## NbW in Cmmm, (100) surface, 9.6 Å film
GGA-PBEsol results
electronic density of states near the Fermi level (within about 0.2 eV): 1.244 states/eV per atom

## CoAl6, slab model of the (001) surface, approximately 13 Å thick, with Ga on the outermost Al sites
r²SCAN results
electronic density of states near the Fermi level (within about 0.2 eV): 0.432 states/eV per atom

## LiMoC2 in R-3m
r²SCAN results
cell parameter a: 3.089 Å
unit-cell edge length c: 15.34 Å

## CuAlHfTiO6 in R3
BLYP results
heat of formation: -2.81 eV/atom

## GeSi5 (010) surface in Imm2, hydrogen-terminated film, 5.8 Å thick
HSE06@PBE results
electron affinity: 2.96 eV

## YB6 in Pm-3m, neutral point defect V(B), in the yttrium-rich limit, using a cell of 28 atoms
GGA-PBEsol results
formation energy E_f: 2.40 eV

## L10 FeNi in P4/mmm, (110) surface, 7.0 Å film
GGA-PBEsol results
mean distance to the closest neighbouring atom: 2.431 Å
film thickness measured between the outermost atomic centers: 5.219 Å
smallest interatomic separation: 2.421 Å

## dhcp Au (0001) surface, 7.2 Å thick film
PET-MAD-S 1.6 (machine-learned potential) results
surface formation energy: 0.80 J/m2
measured: Au (Fm-3m): mean surface energy 1.41 J/m² (near melting point)

## Ti2IrCo2Al in Amm2
PET-OMat-S (machine-learned potential) results
compression modulus: 175 GPa

## ordered BaSi1.5Ge0.5 in Imm2
PET-MAD-S 1.6 (machine-learned potential) results
heat of formation: -0.45 eV/atom

## ordered In0.5Ga0.5S in P-6m2
PBE+D3(BJ) results
cell parameter a: 3.735 Å
unit-cell edge length c: 15.76 Å

## Fe3NiB2 in Fmm2
PET-OMat-S (machine-learned potential) results
Hill-averaged shear modulus G_H: 112.5 GPa
aggregate Young's modulus Y (VRH): 288.7 GPa
Voigt-Reuss-Hill Poisson ratio ν_VRH: 0.282
polycrystalline P-wave velocity: 6.976 km s⁻¹
S-wave velocity of the polycrystalline material: 3.842 km s⁻¹
elastic-constant Debye temperature T_D: 613.0 K

## WSTe, nanosheet
HSE results
remark: doubtful
electron affinity: 4.42 eV

## MgY in P-6m2, neutral point defect Mg(Y) (next to 12 Y), in the magnesium-rich limit, using a cell of 24 atoms
PBE+D3(BJ)-ATM+SOC results
remark: doubtful: it includes the strain energy of another functional's geometry
formation energy E_f: 0.11 eV

## Al3N2As (100) surface in Imm2, 9.9 Å thick film
GGA-PBEsol results
VBM depth below vacuum: 5.21 eV

## Ni2P in P-62m, (10-10) surface, 10.1 Å film
r²SCAN results
electronic density of states near the Fermi level (within about 0.2 eV): 0.533 states/eV per atom

## InGaPSb (11-20) surface in P3m1, 8.4 Å thick film
HSE results
theoretical minimum direct band gap: 1.941 eV

## AlB4N4P in R3m, point defect Si(B) (site 4 of 4), 1 of 16 replaced
GGA-PBE results
cell parameter a: 2.819 Å
unit-cell edge length c: 35.59 Å
average nearest-neighbor distance at the doped site: 1.707 Å
volumetric strain based on volume per atom: 1.797 %

## HfGeSi4N8 in Pm
r2SCAN+D3(BJ)-ATM results
direction-averaged optical dielectric constant: 4.624

## 2H-AlP, point defect Ge(P), 1 of 18 replaced
PET-MAD-S 1.6 (machine-learned potential) results
substitutional energy: 2.74 eV

## WGeSi (100) surface in I4mm, 8.1 Å thick film
MACE-MPA-0 (machine-learned potential) results
surface formation energy: 2.26 J/m2

## w-AlN (10-10) surface, 13.5 Å thick film
HSE06@PBE results
electron affinity: 2.58 eV
measured: AlN (wurtzite, P63mc): electron affinity 1.9 eV (298 K)

## ordered PbSe0.5Te0.5 in R-3m, point defect Tl(Pb), 1 of 14 replaced
MACE-MPA-0 (machine-learned potential) results
substitutional energy: 0.39 eV

## zinc-blende GaP in F-43m, Ge substituting for Ga, 25% Ge
r²SCAN results
cell parameter a: 5.488 Å
mean distance between the dopant and its 4 nearest neighbours: 2.415 Å
volumetric strain based on volume per atom: 2.019 %